Relaxed structures from a DFT study of an O vacancy holding one H in amorphous In-Si oxide (In:Si = 14:1)

They can include metastable forms and reference structures, such as a clean host or a free molecule. Learned potentials proposed many of the starting structures, and made any amorphous part.

A periodic cell (HIn56O91Si4, charge +1), relaxed in r2SCAN:
152
Lattice="12.6 0 0 0 12.6 0 0 0 12.6" pbc="T T T"
O 3.636 5.622 0.069
O 10.392 6.002 0.068
O 0.501 5.37 0.299
In 5.693 6.187 0.344
O 1.368 11.497 0.314
In 6.733 11.616 0.312
In 10.342 2.19 0.438
Si 11.876 6.417 0.462
O 4.724 1.724 0.6
O 8.621 3.292 0.608
O 7.793 6.76 0.727
In 6.821 2.371 0.808
In 1.145 9.282 0.767
O 5.331 8.311 0.852
O 10.526 0.146 0.998
O 11.68 10.184 1.091
O 8.445 10.437 1.186
O 7.63 0.56 1.343
O 2.639 3.359 1.318
In 3.369 11.849 1.362
In 0.492 3.442 1.491
In 9.202 5.023 1.496
In 12.448 12.306 1.627
In 7.422 8.629 1.672
O 10.932 3.655 2.007
H 11.712 6.643 1.985
O 2.863 9.924 2.069
O 5.399 11.391 2.108
O 2.422 7.111 2.168
In 3.109 5.168 2.312
O 5.078 6.112 2.414
In 9.08 12.346 2.515
O 2.906 0.708 2.721
O 0.09 1.658 2.66
In 4.371 2.155 2.674
In 4.193 8.24 2.655
O 6.563 3.087 2.849
O 0.499 8.8 2.796
In 11.075 9.137 2.847
O 9.087 8.425 3.09
O 1.13 4.772 3.225
O 8.405 5.44 3.34
In 0.64 6.803 3.32
O 6.216 8.7 3.445
O 0.469 11.601 3.463
In 6.272 4.956 3.629
O 10.339 10.936 3.552
Si 5.906 11.869 3.58
O 5.75 0.869 3.766
O 9.241 1.426 3.8
O 4.135 3.925 3.803
O 7.482 11.528 3.777
In 11.043 2.441 3.878
In 1.852 10.006 4.028
In 1.395 0.88 4.236
In 8.596 9.994 4.525
In 9.216 6.859 4.59
O 11.251 7.582 4.552
O 3.474 8.527 4.644
In 7.382 2.027 4.68
O 5.107 11.152 4.819
O 11.554 4.114 4.95
O 2.532 11.788 5.032
O 12.058 0.933 5.277
O 6.444 6.058 5.344
O 1.251 6.72 5.3
In 11.511 11.471 5.299
O 1.874 2.654 5.359
In 5.997 8.133 5.404
In 0.963 4.555 5.494
O 0.405 9.859 5.63
In 3.825 3.273 5.81
Si 3.973 11.87 5.787
O 8.068 8.506 5.871
O 9.515 11.144 5.948
O 5.953 3.189 6.026
O 8.616 3.437 5.953
O 4.383 0.759 6.199
In 3.072 7.271 6.345
In 12.472 7.855 6.447
O 7.424 0.868 6.589
O 9.211 6.183 6.564
In 10.548 4.469 6.718
O 2.985 5.137 6.724
In 7.244 4.824 6.835
O 3.706 10.801 6.998
O 4.952 7.868 7.116
O 12.428 5.417 7.23
In 1.454 10.799 7.347
In 12.442 1.172 7.404
In 8.168 11.61 7.364
O 11.978 11.609 7.422
O 1.725 0.311 7.49
O 1.764 8.495 7.507
O 10.917 2.513 7.557
In 5.697 1.605 7.676
In 8.89 2.155 7.67
In 9.215 8.005 7.776
O 3.875 2.827 7.878
O 11.281 8.302 8.034
O 9.175 4.329 8.42
O 5.976 5.126 8.518
O 9.281 10.061 8.492
O 9.317 0.299 8.598
O 6.671 11.034 8.655
O 0.768 2.734 8.825
In 3.749 4.674 8.837
In 4.604 10.945 8.819
In 2.584 1.536 8.884
O 4.575 0.399 9.092
O 7.227 2.345 9.099
In 0.511 4.936 9.116
In 5.601 7.295 9.077
O 7.61 7.947 9.166
In 10.811 11.389 9.192
O 3.582 6.675 9.419
O 2.151 10.601 9.414
In 2.376 8.457 9.517
O 10.02 6.564 9.687
O 12.234 0.287 9.841
Si 9.811 4.932 9.793
O 4.522 9.127 9.787
O 0.716 7.008 9.98
O 11.308 4.346 10.1
In 7.885 9.919 10.064
In 11.481 8.151 10.227
In 8.363 0.857 10.415
In 11.947 2.277 10.403
O 4.622 3.086 10.376
In 6.607 4.122 10.362
O 2.164 4.554 10.377
O 11.886 10.234 10.663
In 1.123 11.796 10.816
O 2.476 0.892 10.869
O 8.57 4.82 10.853
O 6.27 6.453 10.948
O 9.122 11.529 10.921
O 9.934 2.015 10.978
In 4.592 0.832 11.165
In 8.369 6.963 11.229
O 9.54 8.72 11.256
O 6.647 0.711 11.519
In 2.022 6.335 11.608
O 6.637 9.906 11.706
O 2.504 8.532 11.803
In 4.565 9.382 11.86
In 3.762 3.569 12.176
O 4.384 11.482 12.161
O 12.388 2.289 12.446
O 12.356 7.821 12.427
In 10.15 10.466 12.357
O 5.983 4.102 12.465

A periodic cell (HIn56O91Si4, charge +1), relaxed in HSE06:
152
Lattice="12.6 0 0 0 12.6 0 0 0 12.6" pbc="T T T"
O 3.649 5.622 0.031
O 10.413 6.006 0.101
O 0.522 5.391 0.284
In 5.69 6.21 0.323
O 1.341 11.494 0.313
In 6.736 11.606 0.319
In 10.355 2.202 0.452
Si 11.898 6.429 0.471
O 4.765 1.763 0.624
O 8.639 3.296 0.643
O 7.784 6.771 0.723
In 1.13 9.294 0.745
In 6.847 2.381 0.834
O 5.328 8.334 0.845
O 10.529 0.197 1.065
O 11.645 10.193 1.091
O 8.418 10.403 1.167
O 7.629 0.55 1.343
O 2.635 3.38 1.296
In 3.361 11.833 1.383
In 0.503 3.453 1.486
In 9.235 5.023 1.506
In 12.434 12.3 1.635
In 7.418 8.608 1.703
O 10.951 3.654 2.012
H 11.751 6.649 1.998
O 2.847 9.919 2.055
O 5.396 11.396 2.12
O 2.463 7.083 2.18
In 3.129 5.145 2.314
O 5.092 6.085 2.382
In 9.072 12.355 2.528
O 2.926 0.717 2.711
O 0.109 1.667 2.658
In 4.413 2.13 2.701
In 4.184 8.247 2.65
O 0.501 8.803 2.776
O 6.599 3.082 2.882
In 11.082 9.151 2.852
O 9.092 8.443 3.104
O 1.136 4.789 3.222
O 8.43 5.482 3.324
In 0.705 6.825 3.316
O 0.483 11.613 3.449
O 6.182 8.64 3.456
In 6.31 4.968 3.588
O 10.35 10.947 3.563
Si 5.913 11.858 3.59
O 5.787 0.859 3.781
O 9.246 1.421 3.822
O 4.153 3.901 3.789
O 7.482 11.485 3.769
In 11.053 2.424 3.861
In 1.842 10.028 4.021
In 1.41 0.897 4.222
In 8.632 10 4.538
In 9.261 6.865 4.591
O 11.25 7.638 4.557
O 3.374 8.538 4.607
In 7.393 2.025 4.713
O 5.103 11.156 4.825
O 11.524 4.091 4.941
O 2.537 11.81 5.018
O 12.088 0.931 5.272
O 1.887 2.682 5.342
O 6.446 6.012 5.332
O 1.212 6.71 5.316
In 11.511 11.495 5.313
In 6.061 8.076 5.413
In 0.923 4.548 5.47
O 0.401 9.907 5.639
In 3.821 3.324 5.816
Si 3.967 11.875 5.787
O 8.099 8.498 5.856
O 8.587 3.428 5.98
O 9.522 11.159 5.951
O 5.933 3.172 6.056
O 4.389 0.75 6.213
In 3.059 7.3 6.321
In 12.473 7.915 6.418
O 9.214 6.173 6.549
O 7.428 0.871 6.615
In 10.532 4.446 6.713
O 3.024 5.175 6.709
In 7.221 4.804 6.837
O 3.681 10.816 7.002
O 4.955 7.859 7.078
O 12.427 5.325 7.224
In 12.436 1.181 7.4
In 1.441 10.824 7.368
In 8.196 11.624 7.376
O 11.965 11.635 7.442
O 1.711 0.322 7.516
O 10.887 2.484 7.521
O 1.758 8.502 7.495
In 5.683 1.613 7.677
In 8.873 2.155 7.701
In 9.21 7.993 7.769
O 3.853 2.841 7.887
O 11.268 8.247 8.009
O 9.177 4.325 8.421
O 5.973 5.129 8.523
O 9.297 10.055 8.492
O 9.308 0.301 8.633
O 6.693 10.992 8.606
In 3.743 4.705 8.811
In 4.652 10.948 8.778
In 2.58 1.549 8.891
O 0.732 2.69 8.853
O 4.594 0.388 9.097
O 7.217 2.342 9.112
In 0.48 4.915 9.11
In 5.592 7.314 9.066
O 7.596 7.951 9.128
In 10.809 11.386 9.216
O 3.593 6.701 9.411
O 2.067 10.577 9.419
In 2.361 8.461 9.509
O 10.014 6.554 9.697
Si 9.804 4.927 9.793
O 4.494 9.16 9.771
O 12.21 0.255 9.921
O 0.707 7.012 9.979
In 7.887 9.908 10.048
O 11.293 4.329 10.1
In 11.472 8.133 10.203
O 2.155 4.583 10.296
In 8.366 0.839 10.445
In 11.93 2.256 10.422
O 4.619 3.08 10.4
In 6.599 4.112 10.353
O 11.827 10.184 10.662
O 8.559 4.817 10.845
In 1.141 11.808 10.827
O 2.5 0.876 10.855
O 6.272 6.478 10.936
O 9.116 11.507 10.937
O 9.926 1.997 11.007
In 4.602 0.827 11.168
In 8.352 6.946 11.228
O 9.499 8.691 11.239
O 6.645 0.692 11.524
In 2.037 6.32 11.571
O 6.593 9.965 11.644
O 2.502 8.528 11.799
In 4.553 9.403 11.849
In 3.838 3.571 12.218
O 4.356 11.496 12.187
In 10.128 10.395 12.339
O 12.381 2.322 12.447
O 12.345 7.838 12.439
O 6.021 4.116 12.46

A periodic cell (HIn56O91Si4, charge -1), relaxed in r2SCAN:
152
Lattice="12.6 0 0 0 12.6 0 0 0 12.6" pbc="T T T"
O 3.639 5.64 0.031
O 10.504 6.013 0.182
O 0.537 5.257 0.253
In 5.699 6.186 0.322
O 1.49 11.579 0.297
In 6.718 11.615 0.332
In 10.351 2.199 0.476
O 4.76 1.696 0.589
O 8.637 3.315 0.637
Si 11.998 6.394 0.655
O 7.787 6.776 0.725
In 6.851 2.369 0.805
O 5.308 8.297 0.827
In 1.121 9.311 0.776
O 11.825 10.39 0.949
O 10.51 0.229 1.137
H 10.219 8.385 1.185
O 8.377 10.437 1.213
O 2.712 3.339 1.308
O 7.616 0.552 1.383
In 3.396 11.862 1.362
In 0.542 3.416 1.498
In 9.275 5.04 1.523
In 12.486 12.357 1.571
In 7.348 8.623 1.739
O 10.965 3.622 2.022
O 2.846 9.932 2.049
O 2.381 7.095 2.131
O 5.403 11.39 2.135
In 3.107 5.167 2.31
O 5.073 6.087 2.384
In 4.106 8.226 2.624
In 9.068 12.311 2.565
O 0.144 1.67 2.676
In 4.416 2.163 2.668
In 10.926 8.98 2.692
O 2.966 0.713 2.755
O 6.54 3.069 2.844
O 0.421 8.852 2.812
In 0.424 6.705 3.066
O 1.21 4.677 3.229
O 8.41 5.346 3.341
O 8.757 8.41 3.294
O 6.019 8.694 3.432
O 0.482 11.654 3.449
O 10.345 10.825 3.516
In 6.268 4.955 3.613
Si 5.928 11.852 3.607
O 5.784 0.854 3.8
O 9.237 1.418 3.835
O 4.157 3.936 3.818
O 7.488 11.467 3.814
In 11.06 2.415 3.875
In 1.786 9.992 3.994
In 1.424 0.881 4.24
O 3.395 8.546 4.64
In 7.392 2.033 4.696
In 8.998 6.833 4.651
O 10.937 7.783 4.696
In 8.674 9.99 4.652
O 5.117 11.145 4.845
O 11.514 4.128 4.922
O 2.533 11.767 5.041
O 1.081 6.747 5.132
In 11.547 11.46 5.222
O 12.067 0.93 5.265
O 6.61 6.155 5.265
O 1.848 2.646 5.391
In 0.934 4.581 5.428
In 5.91 8.221 5.409
O 0.403 9.886 5.636
In 3.793 3.28 5.8
Si 3.972 11.865 5.793
O 9.553 11.306 5.935
O 5.937 3.225 6.013
O 8.599 3.446 5.985
O 7.897 8.681 6.08
O 4.378 0.759 6.209
In 2.946 7.269 6.262
In 12.367 7.901 6.336
O 7.423 0.887 6.617
O 9.129 6.177 6.628
In 10.54 4.474 6.713
O 2.92 5.157 6.673
In 7.231 4.853 6.817
O 3.731 10.792 7.002
O 4.87 7.759 7.079
O 12.43 5.367 7.219
In 1.459 10.79 7.34
In 12.439 1.151 7.39
In 8.185 11.623 7.381
O 11.989 11.605 7.416
O 1.734 0.304 7.489
O 10.919 2.496 7.5
O 1.717 8.491 7.493
In 5.702 1.634 7.679
In 8.901 2.161 7.707
In 9.191 8.025 7.782
O 3.868 2.853 7.868
O 11.255 8.246 8.016
O 9.232 4.298 8.46
O 5.984 5.124 8.498
O 9.293 10.084 8.48
O 9.345 0.297 8.633
O 6.687 11.068 8.689
O 0.764 2.695 8.839
In 3.75 4.694 8.832
In 4.606 10.963 8.832
In 2.594 1.532 8.874
In 5.615 7.294 9.05
O 4.597 0.423 9.084
O 7.238 2.351 9.117
In 0.525 4.9 9.102
O 7.621 7.947 9.201
In 10.863 11.342 9.217
O 3.613 6.674 9.431
O 2.262 10.616 9.387
In 2.4 8.446 9.489
O 10.066 6.522 9.734
Si 9.86 4.896 9.835
O 4.57 9.117 9.757
O 12.262 0.248 9.881
O 0.761 6.967 9.929
O 11.354 4.301 10.14
In 7.915 9.932 10.072
In 11.542 8.089 10.206
O 4.653 3.088 10.361
In 6.635 4.127 10.362
O 2.189 4.542 10.366
In 8.429 0.808 10.457
In 12 2.233 10.456
O 12.066 10.134 10.514
In 1.174 11.746 10.81
O 2.51 0.887 10.85
O 8.609 4.8 10.889
O 6.3 6.404 10.921
O 9.967 2.012 11.008
O 9.23 11.478 10.969
In 4.626 0.846 11.161
In 8.396 6.952 11.244
O 9.578 8.704 11.181
O 6.693 0.699 11.516
In 1.975 6.358 11.635
O 6.657 9.904 11.697
O 2.525 8.571 11.762
In 4.574 9.384 11.834
In 3.774 3.59 12.147
O 4.452 11.491 12.162
O 12.521 7.724 12.426
O 12.426 2.188 12.495
O 5.989 4.092 12.464
In 10.097 10.298 12.473

A periodic cell (HIn56O91Si4, charge -1), relaxed in HSE06:
152
Lattice="12.6 0 0 0 12.6 0 0 0 12.6" pbc="T T T"
O 10.523 6.027 0.227
O 0.549 5.277 0.255
In 5.695 6.212 0.298
O 1.469 11.571 0.296
In 6.701 11.611 0.338
In 10.371 2.219 0.489
O 4.81 1.745 0.598
O 8.662 3.331 0.666
Si 12.02 6.414 0.677
O 7.771 6.802 0.707
In 6.883 2.393 0.835
O 5.295 8.319 0.825
In 1.094 9.329 0.755
O 11.79 10.407 0.923
O 10.518 0.287 1.208
H 10.226 8.383 1.216
O 8.339 10.415 1.207
O 2.718 3.361 1.29
O 7.623 0.551 1.36
In 3.378 11.838 1.378
In 0.558 3.429 1.498
In 9.319 5.039 1.549
In 12.471 12.348 1.579
In 7.33 8.607 1.757
O 10.985 3.626 2.035
O 2.828 9.922 2.036
O 5.398 11.401 2.15
O 2.417 7.059 2.161
In 3.13 5.141 2.328
O 5.089 6.056 2.351
In 4.089 8.232 2.624
In 9.054 12.334 2.577
O 2.977 0.723 2.726
O 0.16 1.679 2.672
In 4.45 2.139 2.68
In 10.939 8.998 2.71
O 0.426 8.866 2.798
O 6.583 3.066 2.875
In 0.474 6.715 3.057
O 1.226 4.679 3.236
O 8.428 5.395 3.332
O 8.739 8.42 3.297
O 5.99 8.646 3.445
O 0.488 11.666 3.438
O 10.344 10.843 3.517
In 6.302 4.963 3.574
Si 5.932 11.851 3.618
O 5.81 0.853 3.809
O 4.183 3.903 3.806
O 7.488 11.452 3.811
O 9.24 1.42 3.858
In 11.072 2.4 3.864
In 1.775 10.011 3.989
In 1.436 0.895 4.221
O 3.315 8.556 4.614
In 8.689 9.992 4.647
In 7.401 2.029 4.732
In 9.031 6.855 4.655
O 10.914 7.868 4.705
O 11.501 4.1 4.924
O 5.118 11.156 4.853
O 2.544 11.794 5.012
O 1.033 6.748 5.146
In 11.537 11.482 5.232
O 12.088 0.925 5.259
O 6.584 6.106 5.261
O 1.864 2.661 5.371
In 0.915 4.576 5.42
In 5.96 8.164 5.41
O 0.399 9.935 5.642
In 3.792 3.308 5.802
Si 3.966 11.877 5.789
O 9.551 11.29 5.941
O 5.921 3.204 6.045
O 8.575 3.435 6.012
O 7.932 8.642 6.047
O 4.382 0.758 6.218
In 2.934 7.294 6.25
In 12.363 7.965 6.309
O 7.427 0.886 6.644
O 2.939 5.182 6.638
O 9.127 6.158 6.609
In 10.53 4.444 6.71
In 7.214 4.838 6.812
O 4.872 7.772 7.047
O 3.702 10.811 6.997
O 12.435 5.269 7.223
In 12.433 1.156 7.383
In 1.448 10.81 7.361
In 8.209 11.634 7.396
O 11.977 11.627 7.436
O 1.719 0.312 7.505
O 10.887 2.459 7.471
O 1.707 8.501 7.486
In 5.691 1.64 7.684
In 8.882 2.161 7.743
In 9.183 8.016 7.768
O 3.844 2.864 7.878
O 11.237 8.186 7.986
O 9.247 4.295 8.463
O 5.981 5.132 8.492
O 9.306 10.076 8.485
O 6.696 11.016 8.637
O 9.33 0.296 8.669
In 3.741 4.716 8.809
In 4.629 10.959 8.796
In 2.589 1.535 8.881
O 0.733 2.651 8.866
In 5.608 7.31 9.034
O 4.613 0.411 9.086
O 7.224 2.361 9.124
In 0.5 4.876 9.106
O 7.615 7.947 9.171
In 10.865 11.331 9.243
O 3.617 6.696 9.382
O 2.243 10.606 9.383
In 2.387 8.448 9.485
O 4.558 9.136 9.749
Si 9.86 4.89 9.84
O 10.069 6.513 9.756
O 0.755 6.967 9.93
O 12.242 0.214 9.959
O 11.343 4.281 10.148
In 7.912 9.922 10.058
In 11.538 8.076 10.179
In 6.628 4.131 10.348
O 2.18 4.57 10.297
O 4.652 3.088 10.383
In 8.441 0.78 10.496
In 11.988 2.207 10.474
O 12.08 10.086 10.462
O 2.531 0.858 10.835
In 1.188 11.736 10.81
O 8.6 4.798 10.879
O 6.301 6.417 10.902
O 9.963 1.99 11.039
O 9.239 11.447 10.983
In 4.634 0.845 11.161
In 8.385 6.94 11.239
O 9.555 8.682 11.176
O 6.688 0.658 11.499
In 1.973 6.341 11.613
O 6.627 9.947 11.654
O 2.525 8.569 11.752
In 4.564 9.4 11.824
In 3.854 3.6 12.188
O 4.436 11.502 12.194
O 12.523 7.739 12.438
O 12.422 2.229 12.497
O 6.031 4.112 12.459
In 10.048 10.237 12.492
O 3.652 5.648 12.586

A periodic cell (HIn56O91Si4, charge +1), relaxed in r2SCAN:
152
Lattice="12.6 0 0 0 12.6 0 0 0 12.6" pbc="T T T"
O 3.617 5.598 0.077
O 0.475 5.255 0.291
O 10.428 6.1 0.28
O 1.327 11.38 0.312
In 6.744 11.582 0.267
In 10.285 2.109 0.424
In 5.69 6.123 0.423
O 4.818 1.691 0.537
O 8.61 3.316 0.514
Si 11.948 6.402 0.67
O 7.767 6.679 0.862
O 5.291 8.215 0.862
In 1.138 9.162 0.864
O 10.543 0.054 0.952
O 7.761 0.649 1.076
In 6.828 2.493 1.104
O 11.649 10.065 1.145
O 2.614 3.27 1.198
O 8.402 10.469 1.194
In 3.326 11.692 1.264
In 0.442 3.352 1.456
In 9.204 4.962 1.536
In 7.359 8.647 1.671
In 12.438 12.199 1.652
O 10.909 3.51 1.997
O 2.321 7.106 2.045
O 5.398 11.516 2
O 2.85 9.858 2.111
In 3.016 5.14 2.215
In 4.01 2.043 2.436
In 9.053 12.357 2.45
O 4.956 6.055 2.532
O 2.738 0.505 2.622
In 4.119 8.169 2.648
O 0.076 1.579 2.651
O 0.481 8.815 2.938
O 7.144 3.487 2.965
In 11.019 9.079 2.952
In 0.431 6.682 3.08
O 8.935 8.477 3.127
O 1.171 4.645 3.189
O 6.099 8.78 3.402
O 5.778 1.103 3.496
O 9.506 5.487 3.521
O 10.291 10.953 3.541
O 0.404 11.559 3.525
Si 5.886 12.064 3.457
O 4.034 3.716 3.663
O 7.436 11.663 3.709
O 9.223 1.413 3.769
In 11.051 2.367 3.885
In 5.897 4.804 3.898
H 10.295 5.009 3.871
In 1.835 9.992 4.074
In 1.311 0.823 4.247
In 8.541 10.112 4.533
In 7.455 2.148 4.694
O 3.484 8.501 4.664
O 5.066 11.376 4.687
In 8.983 7.069 4.762
O 11.48 4.138 4.899
O 10.887 8.077 4.926
O 6.876 6.226 5.081
O 1.058 6.739 5.135
O 2.503 11.828 5.062
O 11.996 0.92 5.295
O 1.785 2.6 5.339
In 11.458 11.442 5.317
In 0.943 4.57 5.429
In 5.915 8.216 5.357
In 3.763 3.089 5.748
O 5.902 3.534 5.742
O 0.447 9.923 5.707
Si 3.969 11.979 5.749
O 9.419 11.355 5.908
O 8.617 3.485 6.037
O 7.919 8.715 5.959
O 4.392 0.895 6.123
In 2.98 7.192 6.264
In 12.426 7.938 6.431
O 7.334 1.004 6.625
O 2.929 5.068 6.565
In 10.557 4.496 6.747
O 9.174 6.245 6.696
In 7.297 4.968 6.814
O 4.955 7.594 7.013
O 3.804 10.887 6.951
O 12.452 5.37 7.226
In 12.419 1.16 7.412
In 1.469 10.835 7.35
O 11.948 11.619 7.435
In 8.116 11.66 7.388
O 1.727 0.337 7.493
O 1.786 8.446 7.471
O 10.922 2.526 7.56
In 5.681 1.6 7.816
In 8.89 2.21 7.765
O 3.901 2.824 7.847
In 9.263 8.057 7.855
O 11.328 8.336 8.127
O 9.227 4.334 8.485
O 6.038 5.114 8.5
O 9.254 10.102 8.484
O 9.275 0.321 8.625
O 6.633 11.017 8.647
O 0.774 2.733 8.846
In 3.795 4.67 8.78
In 4.567 10.937 8.844
In 2.558 1.55 8.918
In 5.642 7.265 9.049
O 4.489 0.398 9.074
In 0.536 4.917 9.129
O 7.22 2.365 9.177
O 7.627 7.945 9.218
In 10.799 11.383 9.216
O 3.628 6.639 9.328
O 2.192 10.577 9.378
In 2.398 8.395 9.481
O 4.551 9.076 9.728
O 12.251 0.271 9.832
O 10.07 6.573 9.753
Si 9.858 4.949 9.851
O 0.757 6.963 9.959
In 7.864 9.934 10.081
O 11.348 4.341 10.157
O 4.692 3.083 10.326
In 11.53 8.121 10.298
In 11.94 2.255 10.411
In 6.647 4.149 10.425
O 2.233 4.541 10.391
In 8.348 0.827 10.481
O 11.917 10.226 10.682
In 1.107 11.725 10.821
O 2.461 0.867 10.9
O 8.61 4.856 10.908
O 9.166 11.495 10.921
O 9.914 2.01 10.953
O 6.279 6.406 10.992
O 6.557 0.264 11.225
In 4.57 0.765 11.181
In 8.375 6.972 11.311
O 9.554 8.709 11.299
In 1.947 6.338 11.674
O 2.528 8.489 11.763
In 4.584 9.262 11.818
O 6.671 9.748 11.769
In 3.72 3.589 12.047
O 4.305 11.355 12.064
O 12.351 2.189 12.439
O 12.49 7.713 12.428
In 10.156 10.451 12.401
O 5.943 4.071 12.54

A periodic cell (HIn56O91Si4, charge +1), relaxed in HSE06:
152
Lattice="12.6 0 0 0 12.6 0 0 0 12.6" pbc="T T T"
O 3.635 5.598 0.056
O 0.499 5.271 0.29
O 10.461 6.116 0.291
O 1.3 11.362 0.316
In 6.747 11.575 0.284
In 10.318 2.123 0.442
In 5.701 6.141 0.41
O 4.832 1.739 0.517
O 8.649 3.322 0.565
Si 11.98 6.418 0.687
O 7.775 6.695 0.853
O 5.299 8.228 0.853
In 1.124 9.162 0.858
O 10.535 0.092 1.004
O 7.729 0.638 1.118
In 6.861 2.507 1.102
O 11.608 10.073 1.145
O 2.64 3.28 1.196
O 8.378 10.439 1.183
In 3.307 11.664 1.297
In 0.467 3.359 1.46
In 9.266 4.979 1.53
In 7.355 8.63 1.701
In 12.417 12.185 1.662
O 10.945 3.518 2.003
O 5.387 11.515 2.016
O 2.34 7.085 2.064
O 2.832 9.836 2.102
In 3.028 5.13 2.213
In 4.04 2.033 2.436
O 4.966 6.038 2.514
In 9.044 12.374 2.471
O 2.741 0.526 2.588
O 0.082 1.579 2.646
In 4.109 8.158 2.643
O 0.472 8.824 2.928
O 7.115 3.449 2.984
In 11.02 9.1 2.957
In 0.455 6.685 3.075
O 8.936 8.486 3.141
O 1.188 4.648 3.19
O 6.07 8.74 3.405
O 5.779 1.082 3.518
O 9.532 5.495 3.514
O 0.414 11.563 3.516
Si 5.891 12.05 3.471
O 10.294 10.968 3.554
O 4.045 3.701 3.652
O 7.438 11.626 3.704
O 9.228 1.419 3.792
In 11.062 2.361 3.876
In 5.894 4.792 3.885
H 10.301 4.999 3.877
In 1.825 9.991 4.075
In 1.32 0.829 4.228
In 8.57 10.112 4.549
O 3.41 8.498 4.634
In 7.451 2.15 4.709
O 5.086 11.376 4.717
In 9.015 7.066 4.759
O 11.466 4.123 4.897
O 10.872 8.137 4.931
O 2.526 11.846 5.018
O 6.893 6.207 5.058
O 1 6.74 5.141
O 12.017 0.917 5.286
O 1.796 2.603 5.318
In 5.958 8.177 5.348
In 11.456 11.465 5.329
In 0.934 4.566 5.419
O 5.889 3.548 5.735
O 0.447 9.967 5.72
Si 3.966 11.993 5.747
In 3.757 3.116 5.753
O 7.939 8.701 5.943
O 9.421 11.357 5.92
O 4.39 0.9 6.14
O 8.596 3.482 6.058
In 2.968 7.198 6.244
In 12.422 7.987 6.41
O 2.926 5.081 6.505
O 7.326 1.015 6.645
In 10.555 4.472 6.747
O 9.179 6.239 6.684
In 7.294 4.972 6.791
O 4.949 7.615 6.975
O 3.764 10.913 6.954
O 12.458 5.28 7.229
In 12.414 1.171 7.402
In 1.453 10.852 7.374
In 8.134 11.683 7.398
O 1.71 0.339 7.499
O 10.892 2.494 7.524
O 1.777 8.433 7.459
O 11.932 11.644 7.454
In 5.668 1.608 7.827
In 8.871 2.219 7.786
In 9.25 8.064 7.834
O 3.885 2.831 7.856
O 11.307 8.289 8.103
O 9.247 4.333 8.491
O 6.062 5.14 8.475
O 9.26 10.107 8.486
O 6.647 11.012 8.621
O 9.259 0.332 8.652
In 3.803 4.667 8.815
In 4.598 10.933 8.803
In 2.55 1.539 8.916
O 0.748 2.687 8.869
In 5.642 7.277 9.019
O 4.504 0.39 9.091
In 0.519 4.899 9.129
O 7.209 2.37 9.185
O 7.617 7.958 9.179
In 10.79 11.388 9.236
O 3.647 6.65 9.282
O 2.141 10.551 9.38
In 2.393 8.382 9.466
O 4.536 9.094 9.709
O 10.074 6.564 9.781
O 12.233 0.24 9.898
Si 9.867 4.942 9.858
O 0.751 6.971 9.957
In 7.864 9.928 10.067
O 11.347 4.321 10.162
O 4.698 3.204 10.31
O 2.208 4.571 10.339
In 11.529 8.11 10.276
In 11.935 2.231 10.43
In 6.658 4.18 10.4
In 8.342 0.82 10.502
O 11.882 10.192 10.671
In 1.1 11.7 10.83
O 2.473 0.834 10.88
O 8.615 4.847 10.909
O 9.153 11.485 10.936
O 9.914 1.982 10.986
O 6.296 6.42 10.977
In 4.551 0.7 11.206
O 6.552 0.291 11.266
In 8.376 6.961 11.308
O 9.52 8.698 11.281
In 1.955 6.319 11.654
O 6.63 9.806 11.717
O 2.542 8.466 11.751
In 4.576 9.264 11.804
In 3.822 3.587 12.098
O 4.268 11.344 12.101
O 12.36 2.22 12.443
O 12.499 7.729 12.437
In 10.123 10.404 12.394
O 5.994 4.091 12.543
